DFT results

ωB97M-V/SMD//B3LYP-D4 predicts that the reaction of Si(NHSiH3)F2-NHSiH3 (Si3N4 cluster model) with two HF in water to break the Si–N bond (associative mechanism, 3 additional explicit waters, preformed etchant complex at 1 mol/L) (remark: this method missed its lab check) has an electronic energy of the post-reaction complex with respect to the separated reactants of -172.9 kJ mol⁻¹.
ωB97M-V/SMD//B3LYP-D4 gives aqueous Hf-O scission with HF2⁻ as the etching species (Hf(OH)3-OHf(OH)3 cluster for HfO2) (4 additional explicit H₂O, etchant at 1 mol L⁻¹, path starting with binding of the new group at the metal center) (remark: this method missed its lab check; includes the metal's uptake of water; the metal may hold too few waters; forms with a further bridge, which can be much lower, were left out) an electronic energy of the post-reaction complex with respect to the separated reactants of -243.3 kJ mol⁻¹.
ωB97M-V/SMD//B3LYP-D4 predicts that the aqueous cleavage of the Si-O bond of Si(OH)2-O in the ring Si(OH)2O(SiH2O)4 (a cluster model of SiO2) by HF with HCl (associative mechanism, 3 additional explicit waters, preformed etchant complex at 1 mol/L) (remark: this method missed its lab check) has an electronic energy of the post-reaction complex with respect to the separated reactants of -71.3 kJ mol⁻¹.
ωB97M-V/SMD//B3LYP-D4 gives aqueous Si-O scission with HF2⁻ as the etching species (SiF3-OSiH3 cluster for SiO2) (associative attack at 1 molar etchant, with 4 more water molecules included explicitly) (remark: this method missed its lab check) an electronic energy of the post-reaction complex with respect to the separated reactants of -117.7 kJ mol⁻¹.
ωB97M-V/SMD//B3LYP-D4 gives cleavage of the Si(OH)F-Si back bond (the Si-Si bond) by water with NH3 as helper on an edge of a ten-atom Si cluster capped with H, representing a Si(100) face, in aqueous solution (associative attack at 1 molar etchant, with 3 more water molecules included explicitly) (remark: this method missed its lab check) an electronic energy of the post-reaction complex with respect to the separated reactants of -143.3 kJ mol⁻¹.
ωB97M-V/SMD//B3LYP-D4 predicts that hydrolysis of the Si–N bond in the silicon nitride cluster model SiF3-NHSiH3 by water in aqueous solution (4 additional explicit water molecules, pure water, associative mechanism) (remark: this method missed its lab check) has an electronic energy of the post-reaction complex with respect to the separated reactants of -113.6 kJ mol⁻¹.
ωB97M-V/SMD//B3LYP-D4 predicts that the aqueous cleavage of the Si-N bond of Si(CH3)(OH)2-NHSiH3 (a cluster model of SiCN) by F⁻ with NH4⁺ (3 further explicit waters, etchant at 1 mol/L, its parts already together, associative path) (remark: this method missed its lab check) has an electronic energy of the post-reaction complex with respect to the separated reactants of -68.0 kJ mol⁻¹.
ωB97M-V/SMD//B3LYP-D4 predicts that HF2⁻ + NH4⁺ cleavage of the Si-O bond, borosilicate glass cluster model Si(OH)3-OB(OH)2, in water (associative mechanism, 3 additional explicit waters, preformed etchant complex at 1 mol/L) (remark: this method missed its lab check) has an electronic energy of the post-reaction complex with respect to the separated reactants of -78.1 kJ mol⁻¹.
ωB97M-V/SMD//B3LYP-D4 gives aqueous Ge-Si scission with NH2O⁻ as the etching species (GeH2(OH)-SiH3 cluster for SiGe) (associative attack at 1 molar etchant, with 3 more water molecules included explicitly) (remark: this method missed its lab check) an electronic energy of the post-reaction complex with respect to the separated reactants of -61.1 kJ mol⁻¹.
ωB97M-V/SMD//B3LYP-D4 predicts that the aqueous TiF3-OTi(OH)3 + H3PO4 reaction (Ti–O cleavage, TiO2 cluster model) (3 additional explicit H₂O, etchant at 1 mol L⁻¹, path starting with binding of the new group at the metal center) (remark: this method missed its lab check; includes the metal's uptake of water; the metal may hold too few waters; forms with a further bridge, which can be much lower, were left out) has an electronic energy of the post-reaction complex with respect to the separated reactants of -108.3 kJ mol⁻¹.
ωB97M-V/SMD//B3LYP-D4 gives aqueous Si-O scission with H2F3⁻ as the etching species (Si(OSiH3)(OH)F-OSiH3 cluster for SiO2) (associative attack at 1 molar etchant, with 3 more water molecules included explicitly) (remark: this method missed its lab check) an electronic energy of the post-reaction complex with respect to the separated reactants of -86.1 kJ mol⁻¹.
ωB97M-V/SMD//B3LYP-D4 predicts that the cleavage of the Si–Si bond in the Si cluster model SiH2(SiH3)-SiH3 by aqueous HF2⁻ (no further explicit waters, etchant at 1 mol/L, associative path) (remark: this method missed its lab check; with so few waters the separated reactants lie too high, so the etchant seems too reactive) has an electronic energy of the post-reaction complex with respect to the separated reactants of -121.0 kJ mol⁻¹.